* α-cristobalite SiO2(101) with a single-silanol density of 4.9 nm⁻², reaction O-H* + GeCl4 + MeNH2 → O-GeCl3* + MeNH2·HCl (first ligand exchange), 1.63 nm² cell: r2SCAN+rVV10 calculated gap of the thin slab with its surface states (before the step) 6.71 eV, calculated gap of the thin slab with its surface states (after the step, with any gaseous product gone) 4.84 eV